First-principles data

* CuY3Zn2 in P4/mmm, #123: HSE formation energy -0.34 eV/atom
* AuCa2Pd3 in R-3m, #166: r2SCAN+SOC formation energy -0.76 eV/atom